Computed values

| formula | system | method | remark | result |
|---|---|---|---|---|
| interstitial H in a non-crystalline In-Ga-Zn mixed oxide (In:Ga:Zn = 4:1:1 by moles of metal) | independent structural model 3 with 174 atoms | HSE06 + transition-state theory with r2SCAN prefactors | a learned potential made the glass; the activation energy is too high, to judge by measurements | log10(D [cm²/s]) (q = +1, T = 100 °C) -19.3; log10(D [cm²/s]) (q = +1, T = 200 °C) -15.5; log10(D [cm²/s]) (q = +1, T = 300 °C) -13.0; log10(D [cm²/s]) (q = +1, T = 400 °C) -11.2 |
| H_i in a-Ga-Zn-O (Ga:Zn = 1:2) | independent structural model 2 with 156 atoms | HSE06 (relaxed in HSE06) + transition-state theory with r2SCAN prefactors | a learned potential made the glass; the activation energy is too high, to judge by measurements | log10(D [cm²/s]) (q = +1, T = 100 °C) -22.1; log10(D [cm²/s]) (q = +1, T = 200 °C) -17.8; log10(D [cm²/s]) (q = +1, T = 300 °C) -15.1; log10(D [cm²/s]) (q = +1, T = 400 °C) -13.2 |
| oxygen vacancy in amorphous Ga–Zn–O (Ga:Zn = 1:5) | independent structural model 4 with 150 atoms | HISS + transition-state theory with r2SCAN prefactors | a learned potential made the glass; not checked against measurements; the highest saddle's energy is only estimated | log10(D [cm²/s]) (q = +2, T = 100 °C) -23.2; log10(D [cm²/s]) (q = +2, T = 200 °C) -18.4; log10(D [cm²/s]) (q = +2, T = 300 °C) -15.3; log10(D [cm²/s]) (q = +2, T = 400 °C) -13.1 |
| interstitial H in amorphous In-Ga-Zn oxide (In:Ga:Zn = 2:1:1) | 171-atom sample no. 1 | HSE06 + transition-state theory with r2SCAN prefactors | a learned potential made the glass; the activation energy is too high, to judge by measurements | log10(D [cm²/s]) (q = +1, T = 100 °C) -16.0; log10(D [cm²/s]) (q = +1, T = 200 °C) -12.8; log10(D [cm²/s]) (q = +1, T = 300 °C) -10.8; log10(D [cm²/s]) (q = +1, T = 400 °C) -9.3 |
| oxygen vacancy in amorphous In–Ga–Zn–O (In:Ga:Zn = 2:1:2) | independent structural model 5 with 161 atoms | DD-PBE0 + transition-state theory with r2SCAN prefactors | a learned potential made the glass; not checked against measurements; corrected for the glass's own relaxation | log10 of the defect diffusion coefficient in cm²/s at 100 °C, with the Fermi level at the CBM and trapping at charge 0 -22.5; log10 of the defect diffusion coefficient in cm²/s at 200 °C, with the Fermi level at the CBM and trapping at charge 0 -18.2; log10 of the defect diffusion coefficient in cm²/s at 300 °C, with the Fermi level at the CBM and trapping at charge 0 -15.5; log10 of the defect diffusion coefficient in cm²/s at 400 °C, with the Fermi level at the CBM and trapping at charge 0 -13.6 |
| oxygen vacancy in amorphous Ga2O3 | independent structural model 3 with 180 atoms | HSE06 (relaxed in HSE06) + transition-state theory with r2SCAN prefactors | a learned potential made the glass; not checked against measurements | log10(D [cm²/s]) (q = +2, T = 100 °C) -23.5; log10(D [cm²/s]) (q = +2, T = 200 °C) -19.0; log10(D [cm²/s]) (q = +2, T = 300 °C) -16.0; log10(D [cm²/s]) (q = +2, T = 400 °C) -13.9 |
| interstitial H in a non-crystalline In-Ga-Zn mixed oxide (In:Ga:Zn = 1:3:6 by moles of metal) | independent structural model 6 with 154 atoms | r2SCAN + transition-state theory | a learned potential made the glass; the activation energy is too high, to judge by measurements | log10(D [cm²/s]) (q = +1, T = 100 °C) -13.5; log10(D [cm²/s]) (q = +1, T = 200 °C) -10.9; log10(D [cm²/s]) (q = +1, T = 300 °C) -9.3; log10(D [cm²/s]) (q = +1, T = 400 °C) -8.2 |
| oxygen vacancy in amorphous In–Ga–O (In:Ga = 1:1) | independent structural model 4 with 180 atoms | HSE06 (relaxed in HSE06) + transition-state theory with r2SCAN prefactors | a learned potential made the glass; not checked against measurements; corrected for the glass's own relaxation | log10 of the defect diffusion coefficient in cm²/s at 100 °C, with the Fermi level at the CBM and trapping at charge 0 -22.3; log10 of the defect diffusion coefficient in cm²/s at 200 °C, with the Fermi level at the CBM and trapping at charge 0 -17.8; log10 of the defect diffusion coefficient in cm²/s at 300 °C, with the Fermi level at the CBM and trapping at charge 0 -14.9; log10 of the defect diffusion coefficient in cm²/s at 400 °C, with the Fermi level at the CBM and trapping at charge 0 -12.9 |
| oxygen vacancy in amorphous In–Ga–Zn–O (In:Ga:Zn = 1:2:1) | independent structural model 2 with 171 atoms | HISS + transition-state theory with r2SCAN prefactors | a learned potential made the glass; not checked against measurements; corrected for the glass's own relaxation | log10(D [cm²/s]) (q = +2, T = 100 °C) -21.0; log10(D [cm²/s]) (q = +2, T = 200 °C) -16.9; log10(D [cm²/s]) (q = +2, T = 300 °C) -14.4; log10(D [cm²/s]) (q = +2, T = 400 °C) -12.6 |
| H_i in a-Ga-Zn-O (Ga:Zn = 1:1) | independent structural model 6 with 162 atoms | DD-PBE0 + transition-state theory with r2SCAN prefactors | a learned potential made the glass; the activation energy is too high, to judge by measurements | log10 of the defect diffusion coefficient in cm²/s at 100 °C, with the Fermi level at the CBM and trapping at charge -1 -23.3; log10 of the defect diffusion coefficient in cm²/s at 200 °C, with the Fermi level at the CBM and trapping at charge -1 -18.7; log10 of the defect diffusion coefficient in cm²/s at 300 °C, with the Fermi level at the CBM and trapping at charge -1 -15.7; log10 of the defect diffusion coefficient in cm²/s at 400 °C, with the Fermi level at the CBM and trapping at charge -1 -13.6 |
| H interstitial defect in amorphous In2O3 | sample-averaged value | HSE06 (relaxed in HSE06) + transition-state theory with r2SCAN prefactors | a learned potential made the glass; the activation energy is too high, to judge by measurements | log10 of the defect diffusion coefficient in cm²/s at 100 °C, with the Fermi level at the CBM and trapping at charge -1 -18.1; log10 of the defect diffusion coefficient in cm²/s at 200 °C, with the Fermi level at the CBM and trapping at charge -1 -14.6; log10 of the defect diffusion coefficient in cm²/s at 300 °C, with the Fermi level at the CBM and trapping at charge -1 -12.3; log10 of the defect diffusion coefficient in cm²/s at 400 °C, with the Fermi level at the CBM and trapping at charge -1 -10.7 |
| oxygen vacancy in amorphous In–Ga–Zn–O (In:Ga:Zn = 1:4:1) | independent structural model 5 with 174 atoms | HSE06 + transition-state theory with r2SCAN prefactors | a learned potential made the glass; not checked against measurements | log10 of the defect diffusion coefficient in cm²/s at 100 °C, with the Fermi level at the CBM and trapping at charge 0 -26.8; log10 of the defect diffusion coefficient in cm²/s at 200 °C, with the Fermi level at the CBM and trapping at charge 0 -21.2; log10 of the defect diffusion coefficient in cm²/s at 300 °C, with the Fermi level at the CBM and trapping at charge 0 -17.6; log10 of the defect diffusion coefficient in cm²/s at 400 °C, with the Fermi level at the CBM and trapping at charge 0 -15.1 |
| interstitial H in amorphous InGaZnO4 of low density (4.75 g/cm³) | 168-atom sample no. 8 | HSE06 + transition-state theory with r2SCAN prefactors | a learned potential made the glass; the activation energy is too high, to judge by measurements | log10(D [cm²/s]) (q = +1, T = 100 °C) -26.4; log10(D [cm²/s]) (q = +1, T = 200 °C) -21.3; log10(D [cm²/s]) (q = +1, T = 300 °C) -17.9; log10(D [cm²/s]) (q = +1, T = 400 °C) -15.6 |
| interstitial H in a non-crystalline In-Ga-Zn mixed oxide (In:Ga:Zn = 3:1:2 by moles of metal) | independent structural model 4 with 168 atoms | HSE06 + transition-state theory with r2SCAN prefactors | a learned potential made the glass; the activation energy is too high, to judge by measurements | log10(D [cm²/s]) (q = +1, T = 100 °C) -17.3; log10(D [cm²/s]) (q = +1, T = 200 °C) -13.8; log10(D [cm²/s]) (q = +1, T = 300 °C) -11.6; log10(D [cm²/s]) (q = +1, T = 400 °C) -10.1 |
| interstitial H in amorphous In-Ga-Zn oxide (In:Ga:Zn = 2:2:1) | 168-atom sample no. 4 | DD-PBE0 + transition-state theory with r2SCAN prefactors | a learned potential made the glass; the activation energy is too high, to judge by measurements | log10 of the defect diffusion coefficient in cm²/s at 100 °C, with the Fermi level at the CBM and trapping at charge -1 -26.7; log10 of the defect diffusion coefficient in cm²/s at 200 °C, with the Fermi level at the CBM and trapping at charge -1 -21.4; log10 of the defect diffusion coefficient in cm²/s at 300 °C, with the Fermi level at the CBM and trapping at charge -1 -17.9; log10 of the defect diffusion coefficient in cm²/s at 400 °C, with the Fermi level at the CBM and trapping at charge -1 -15.4 |
| H_i in a-In-W-O (In:W = 14:1) | independent structural model 1 with 156 atoms | HISS + transition-state theory with r2SCAN prefactors | a learned potential made the glass; the activation energy is too high, to judge by measurements | log10(D [cm²/s]) (q = +1, T = 100 °C) -21.6; log10(D [cm²/s]) (q = +1, T = 200 °C) -17.4; log10(D [cm²/s]) (q = +1, T = 300 °C) -14.6; log10(D [cm²/s]) (q = +1, T = 400 °C) -12.7 |
| interstitial H in a non-crystalline In-Ga-Zn mixed oxide (In:Ga:Zn = 2:3:1 by moles of metal) | independent structural model 6 with 174 atoms | HSE06 + transition-state theory with r2SCAN prefactors | a learned potential made the glass; the activation energy is too high, to judge by measurements | log10 of the defect diffusion coefficient in cm²/s at 100 °C, with the Fermi level at the CBM and trapping at charge -1 -20.1; log10 of the defect diffusion coefficient in cm²/s at 200 °C, with the Fermi level at the CBM and trapping at charge -1 -16.4; log10 of the defect diffusion coefficient in cm²/s at 300 °C, with the Fermi level at the CBM and trapping at charge -1 -14.0; log10 of the defect diffusion coefficient in cm²/s at 400 °C, with the Fermi level at the CBM and trapping at charge -1 -12.2 |
| an O vacancy in amorphous In-Ga oxide (In:Ga = 1:2) | 180-atom sample no. 6 | HSE06 (relaxed in HSE06) + transition-state theory with r2SCAN prefactors | a learned potential made the glass; not checked against measurements; corrected for the glass's own relaxation | log10(D [cm²/s]) (q = +2, T = 100 °C) -22.1; log10(D [cm²/s]) (q = +2, T = 200 °C) -17.6; log10(D [cm²/s]) (q = +2, T = 300 °C) -14.6; log10(D [cm²/s]) (q = +2, T = 400 °C) -12.6 |
| an O vacancy in amorphous In-Zn oxide (In:Zn = 1:3) | 153-atom sample no. 7 | r2SCAN + transition-state theory | a learned potential made the glass; not checked against measurements; corrected for the glass's own relaxation | log10 of the defect diffusion coefficient in cm²/s at 400 °C, with the Fermi level at the CBM and trapping at charge 0 -10.8 |
| H_i in a-In-Zn-O (In:Zn = 1:5) | sample-averaged value | HSE06 (relaxed in HSE06) + transition-state theory with r2SCAN prefactors | a learned potential made the glass; the activation energy is too high, to judge by measurements | log10(D [cm²/s]) (q = +1, T = 100 °C) -16.7; log10(D [cm²/s]) (q = +1, T = 200 °C) -13.5; log10(D [cm²/s]) (q = +1, T = 300 °C) -11.4; log10(D [cm²/s]) (q = +1, T = 400 °C) -9.9 |
| oxygen vacancy in amorphous In–Zn–O (In:Zn = 1:2) | independent structural model 5 with 156 atoms | HISS + transition-state theory with r2SCAN prefactors | a learned potential made the glass; not checked against measurements | log10(D [cm²/s]) (q = +2, T = 100 °C) -18.8; log10(D [cm²/s]) (q = +2, T = 200 °C) -15.0; log10(D [cm²/s]) (q = +2, T = 300 °C) -12.5; log10(D [cm²/s]) (q = +2, T = 400 °C) -10.8 |
| an O vacancy in amorphous Ga-Zn oxide (Ga:Zn = 2:1) | 168-atom sample no. 4 | r2SCAN + transition-state theory | a learned potential made the glass; not checked against measurements | log10 of the defect diffusion coefficient in cm²/s at 100 °C, with the Fermi level at the CBM and trapping at charge 0 -22.1; log10 of the defect diffusion coefficient in cm²/s at 200 °C, with the Fermi level at the CBM and trapping at charge 0 -17.5; log10 of the defect diffusion coefficient in cm²/s at 300 °C, with the Fermi level at the CBM and trapping at charge 0 -14.6; log10 of the defect diffusion coefficient in cm²/s at 400 °C, with the Fermi level at the CBM and trapping at charge 0 -12.5 |
| an O vacancy in amorphous In-Ga-Zn oxide (In:Ga:Zn = 5:1:6) | mean over samples | HSE06 (relaxed in HSE06) + transition-state theory with r2SCAN prefactors | a learned potential made the glass; not checked against measurements | log10 of the defect diffusion coefficient in cm²/s at 100 °C, with the Fermi level at the CBM and trapping at charge 0 -18.2; log10 of the defect diffusion coefficient in cm²/s at 200 °C, with the Fermi level at the CBM and trapping at charge 0 -14.6; log10 of the defect diffusion coefficient in cm²/s at 300 °C, with the Fermi level at the CBM and trapping at charge 0 -12.3; log10 of the defect diffusion coefficient in cm²/s at 400 °C, with the Fermi level at the CBM and trapping at charge 0 -10.7 |
| an O vacancy in amorphous In-Ga-Zn oxide (In:Ga:Zn = 1:1:4) | 156-atom sample no. 1 | HSE06 + transition-state theory with r2SCAN prefactors | a learned potential made the glass; not checked against measurements | log10 of the defect diffusion coefficient in cm²/s at 100 °C, with the Fermi level at the CBM and trapping at charge 0 -24.2; log10 of the defect diffusion coefficient in cm²/s at 200 °C, with the Fermi level at the CBM and trapping at charge 0 -19.4; log10 of the defect diffusion coefficient in cm²/s at 300 °C, with the Fermi level at the CBM and trapping at charge 0 -16.3; log10 of the defect diffusion coefficient in cm²/s at 400 °C, with the Fermi level at the CBM and trapping at charge 0 -14.1 |
| oxygen vacancy in amorphous In–Ga–O (In:Ga = 2:1) | sample-averaged value | r2SCAN + transition-state theory | a learned potential made the glass; not checked against measurements | log10(D [cm²/s]) (q = +2, T = 100 °C) -18.1; log10(D [cm²/s]) (q = +2, T = 200 °C) -14.5; log10(D [cm²/s]) (q = +2, T = 300 °C) -12.2; log10(D [cm²/s]) (q = +2, T = 400 °C) -10.6 |
| interstitial H in a non-crystalline In-Ga-Zn mixed oxide (In:Ga:Zn = 1:1:2 by moles of metal) | independent structural model 4 with 162 atoms | HSE06 + transition-state theory with r2SCAN prefactors | a learned potential made the glass; the activation energy is too high, to judge by measurements | log10(D [cm²/s]) (q = +1, T = 100 °C) -21.6; log10(D [cm²/s]) (q = +1, T = 200 °C) -17.3; log10(D [cm²/s]) (q = +1, T = 300 °C) -14.6; log10(D [cm²/s]) (q = +1, T = 400 °C) -12.6 |
| interstitial H in amorphous In-Ga-Zn oxide (In:Ga:Zn = 3:1:1) | mean over samples | r2SCAN + transition-state theory | a learned potential made the glass; the activation energy is too high, to judge by measurements | log10(D [cm²/s]) (q = +1, T = 100 °C) -18.7; log10(D [cm²/s]) (q = +1, T = 200 °C) -15.0; log10(D [cm²/s]) (q = +1, T = 300 °C) -12.6; log10(D [cm²/s]) (q = +1, T = 400 °C) -11.0 |
| oxygen vacancy in amorphous In–Ga–Zn–O (In:Ga:Zn = 3:2:1) | sample-averaged value | HSE06 + transition-state theory with r2SCAN prefactors | a learned potential made the glass; not checked against measurements | log10 of the defect diffusion coefficient in cm²/s at 100 °C, with the Fermi level at the CBM and trapping at charge 0 -19.6; log10 of the defect diffusion coefficient in cm²/s at 200 °C, with the Fermi level at the CBM and trapping at charge 0 -15.6; log10 of the defect diffusion coefficient in cm²/s at 300 °C, with the Fermi level at the CBM and trapping at charge 0 -13.1; log10 of the defect diffusion coefficient in cm²/s at 400 °C, with the Fermi level at the CBM and trapping at charge 0 -11.3 |
| oxygen vacancy in amorphous In–Ga–Zn–O (In:Ga:Zn = 1:3:2) | independent structural model 7 with 168 atoms | r2SCAN + transition-state theory | a learned potential made the glass; not checked against measurements | log10 of the defect diffusion coefficient in cm²/s at 100 °C, with the Fermi level at the CBM and trapping at charge 0 -24.5; log10 of the defect diffusion coefficient in cm²/s at 200 °C, with the Fermi level at the CBM and trapping at charge 0 -19.5; log10 of the defect diffusion coefficient in cm²/s at 300 °C, with the Fermi level at the CBM and trapping at charge 0 -16.2; log10 of the defect diffusion coefficient in cm²/s at 400 °C, with the Fermi level at the CBM and trapping at charge 0 -13.9 |
| an O vacancy in amorphous In-Ga-Zn oxide (In:Ga:Zn = 5:1:3) | mean over samples | HSE06 + transition-state theory with r2SCAN prefactors | a learned potential made the glass; not checked against measurements | log10(D [cm²/s]) (q = +2, T = 100 °C) -20.2; log10(D [cm²/s]) (q = +2, T = 200 °C) -16.2; log10(D [cm²/s]) (q = +2, T = 300 °C) -13.6; log10(D [cm²/s]) (q = +2, T = 400 °C) -11.8 |
| oxygen vacancy in amorphous In–Zn–O (In:Zn = 2:1) | sample-averaged value | DD-PBE0 + transition-state theory with r2SCAN prefactors | a learned potential made the glass; not checked against measurements | log10 of the defect diffusion coefficient in cm²/s at 100 °C, with the Fermi level at the CBM and trapping at charge 0 -16.0; log10 of the defect diffusion coefficient in cm²/s at 200 °C, with the Fermi level at the CBM and trapping at charge 0 -12.8; log10 of the defect diffusion coefficient in cm²/s at 300 °C, with the Fermi level at the CBM and trapping at charge 0 -10.7; log10 of the defect diffusion coefficient in cm²/s at 400 °C, with the Fermi level at the CBM and trapping at charge 0 -9.3 |